Simulation summary

crystal	symmetry	system	method	result
Pb5SSe3Te	I4mm	-	r²SCAN	electron effective mass 0.44 m_0
Mn3CuAl4	P4/mmm, No. 123	neutral manganese-site vacancy (VMn) (site 2 of 2), supercell size: 32 atoms	r²SCAN	mean radial shift ⟨Δr⟩ of the defect's first neighbours (negative if inward) -0.021 angstrom; maximum host-atom displacement 0.047 angstrom
monoclinic BaCO3	P21/m, No. 11	boron incorporated on the carbon sublattice (BC), substituted fraction x = 1/8	r²SCAN	total spin magnetic moment of the cell 1 μB; largest on-site spin moment 0.308 μB
NaMgSb	P4/nmm, No. 129	cadmium incorporated on the sodium sublattice (CdNa), 12.5% Cd doping	r²SCAN	cell parameter a 4.642 angstrom; length of lattice vector c 7.567 angstrom; mean dopant–neighbour distance over the 13 closest atoms 3.591 angstrom; volumetric strain based on volume per atom -0.912 %